radium tin sulfide (RaSnS₂) in C2/m, No. 12; r2SCAN+rVV10; mean atomic volume 31 Å^3/atom
intermetallic CaMgIn₆ in Fm3̄m, No. 225; PBEsol, harmonic; lowest Γ-point optical phonon frequency (PBEsol, negative if imaginary) 26 1/cm; PBEsol wavenumber of the highest mode at q = 0 with no LO-TO correction 196 1/cm; min ωph(q) over cell-doubling q (PBEsol, < 0 if imaginary) 34 1/cm; PBEsol frequency of the most unstable phonon mode (negative, or 0 if no mode is unstable) 0 1/cm; maximum phonon frequency (PBEsol) 196 1/cm; PBEsol mean phonon frequency ⟨ω⟩ 95 1/cm
barium mercury arsenide (Ba₂HgAs₂) in Ibam, No. 72; an independent-particle absorption spectrum (r2SCAN+rVV10, shifted to HSE06's gap); electronic contribution to the relative permittivity at the independent-particle level 10.53; polarization anisotropy of the absorption onset 0.29 eV; double refraction for 1310 nm light 0.296; n at 1310 nm 3.43; calculated optical absorption edge minus bandgap 0.42 eV
calcium rhodium boride (Ca₂Rh₅B₄) in Fmmm, No. 69; r2SCAN; net spin moment 0.0 Bohr magnetons per atom
lithium lead fluoride (LiPbF₃) in P4mm, No. 99; r2SCAN; mean atomic volume 12 Å^3/atom
intermetallic La₂Cu₂In in P4/mbm, No. 127; r2SCAN; formation energy -0.4 eV per atom
cesium mercury sulfide (Cs₂HgS₂) in Pbam, No. 55; r2SCAN+rVV10; pressure derivative of the average refractive index (dn/dP) 42.87 10⁻³ per GPa; maximum stress-optic coefficient 26.78 per TPa; maximum acousto-optical figure of merit n⁶p²/(ρv³) for longitudinal sound waves 83.35 10⁻¹⁵ s³/kg; Brillouin figure (n⁷p²/ρv)_max 931 10⁻⁹ m² s/kg
mercury indium sulfide (HgIn₂S₂) in P3̄m1, No. 164; HSE06; calculated band gap Eg 1.2 eV
zircon ScVO₄; r2SCAN with independent particles and HSE06's gap, at 589 nm; n at 589 nm 2.22
barium strontium iodide (Ba₂SrI₆) in Immm, No. 71; r2SCAN+rVV10; net spin moment 0.0 Bohr magnetons per atom
NbSCl3 in P2/c; HSE06; calculated band gap Eg 2.0 eV
Li2BaCaBi2 in P-3m1; r2SCAN+rVV10; electron effective mass for density of states calculations 1.18 m₀; lightest principal electron mass 0.30 m₀; m*e along the heaviest axis 1.02 m₀; splitting between the lowest and next conduction bands at the conduction band minimum 1.44 eV; valence-band DOS effective mass 0.24 m₀; lowest hole effective mass in any crystal direction 0.09 m₀
M'-LuTaO₄ in P2/c, No. 13; DD-r2SCANH with spin-orbit coupling; calculated band gap Eg 6.6 eV
lithium hydride (LiH) in Fm3̄m, No. 225; DD-RSH-CAM; calculated band gap Eg 5.1 eV
scandium zirconium phosphide (ScZrP) in Pnma, No. 62, wavelength: 633, thickness: 10; PBEsol; lowest plasma energy ħω_p over all polarisations 1.86 eV; intermediate-to-maximum principal plasma frequency ratio 0.94; reflectance R at λ = 633 nm 48 %; localised surface plasmon Q factor (−ε1/ε2) for 633 nm light 0.00; CIELAB lightness 74; a* 1
indium gallium aluminum antimonide (InGaAl₂Sb₄) in R3m, No. 160; r2SCAN+rVV10; calculated Kane energy at the minimum direct band gap 2.75 eV; calculated optical absorption edge minus bandgap 0.63 eV
technetium osmium carbide (Tc₂Os₇C) in P6̄m2, No. 187; r2SCAN; TD-DFT reflectivity R at λ = 58.4 nm 41.9 %; TD-DFT reflectivity R at λ = 30.4 nm 1.16 %; 1/α at 58.4 nm (TDDFT) 3.6 nm; 1/α at 30.4 nm (TDDFT) 20.0 nm
RbAu in Fm-3m; r2SCAN+rVV10; net spin moment 0.0 Bohr magnetons per atom
intermetallic SrAg₂ in Imma, No. 74; r2SCAN; density 6.58 g/cm^3; ΔE vs. competing phases -43 meV per atom; atomization energy per atom 2.80 eV per atom; electronic DOS g(EF) 0.35 per eV per atom
aluminum oxide (Al₂O₃) in Cmc2₁, No. 36; r2SCAN, of the electrons alone, at long wavelengths; refractive index 1.742; birefringence δ 0.018 [experimental value: Al2O3 (phase not stated): refractive index 1.768 (single crystal, at 589.3 nm, 300 K); Al2O3 (sapphire, R-3c): size of the birefringence 0.008 (single crystal, at 1053 nm)]
NaLaGeSe4 in Ama2; r2SCAN; mean atomic volume 27 Å^3/atom
lithium platinum boride (Li₂Pt₂B) in Pbam, No. 55; r2SCAN; formation energy -0.6 eV per atom
LiGaGe-type LiZnSb; HSE06; static εr 27
Rb₃AsO₄ in Pnma, No. 62; HSE06; calculated band gap Eg 5.3 eV